First-principles data

TaMoNiAl (F-43m) was studied in r²SCAN+rVV10, where its volume equals 14.5 Å³ per atom. Within DFT (r2SCAN), the point defect V$_\text{Ga}^{0}$ (site 2 of 3) in Sr$_2$Rh$_3$PtGa$_4$ (P-4m2) (cell size N$_{atoms}$ = 30) is found to have a D(E) averaged from about 0.4 eV below to about 0.4 eV above E$_F$ of 0.356 states/eV per atom. Within DFT-PBEsol, a (100)-oriented TaW$_6$ surface (I4/mmm) (thickness t = 7.9 Å) is found to have an E$_{vac}$ − E$_F$ of 4.24 eV. The point defect Ba$_\text{Sr}$ in SrSc$_2$Te$_4$ (P2$_1$/m) (1/4 substitution) was studied in PET-MAD-S 1.6 (machine-learned potential), where its substitution energy E$_{sub}$ equals -0.27 eV. Within DFT-PBEsol, a (11-20)-oriented RuCoPbO$_6$ surface (P312) (thickness t = 5.0 Å) is found to have a VBM depth below vacuum of 5.75 eV. The point defect V$_\text{O}^{0}$ (site 1 of 3) in BaSnNb$_2$O$_8$ (P-1) (36-site supercell, all Δμ = 0 relative to the elemental phases) was studied in hybrid DFT (HSE06), where its E$_f$ equals 4.28 eV. The point defect V$_\text{Ga}^{0}$ in La$_6$Ga$_2$NO (Fm-3m) (30-site supercell, all Δμ = 0 relative to the elemental phases) was studied in PET-MAD-S 1.6 (machine-learned potential), where its E$_f$ equals 2.50 eV. Ti$_4$CoPt$_3$Si$_4$ (Pm) was studied in hybrid DFT (HSE06), where its D(E) averaged from about 0.4 eV below to about 0.4 eV above E$_F$ equals 0.352 states/eV per atom. Experimentally, undoped InPO4 (orthorhombic, Cmcm) has a band gap of 4.5 eV. The point defect Hg$_\text{In}$ in CrVO4-type indium phosphate (Cmcm) (1/8 substitution) was studied in DFT-PBEsol, where its computed largest spacing between adjacent energy levels near the Fermi level equals 2.362 eV and its computed electronic gap between occupied and empty levels equals 0.000 eV. Within WC, a (110)-oriented CaMgLa$_2$ surface (P4/mmm) (thickness t = 11.3 Å) (remark: doubtful: it includes the strain energy of another functional's geometry) is found to have an E$_{surf}$ of 0.88 J/m^2. The point defect Li$_\text{i}^{0}$ in InAl$_2$NP$_2$ (I-4m2) (30-site supercell, all Δμ = 0 relative to the elemental phases) was studied in MACE-MPA-0 (machine-learned potential), where its E$_f$ equals -0.38 eV. Within PBEsol+DMFT, ScTi3Co16Au4 (P-43m) is found to have a maximum long-time d-shell magnetic moment in the paramagnetic phase of 0.716 Bohr magnetons, a largest instantaneous d-electron local moment of 1.629 Bohr magnetons and a m*/m$_{band}$ of 2.173. A 2D form of InGeTe$_3$ (P-31m) (1 monolayer) was studied in PET-OMat-S+D3(BJ) (machine-learned potential), where its heat of formation equals -0.08 eV atom⁻¹. Within TM, BiSbSeTe$_2$ (P2/m) (remark: doubtful: it includes the strain energy of another functional's geometry) is found to have a heat of formation of -0.26 eV atom⁻¹. Within DFT-PBEsol, Sr$_4$SbAsBr$_2$ (I-4m2) is found to have a volume of 33.4 Å³ per atom. Within r²SCAN+SOC, a (100)-oriented ScZr$_7$ surface (Immm) (thickness t = 7.8 Å) is found to have an E$_{vac}$ − E$_F$ of 3.15 eV.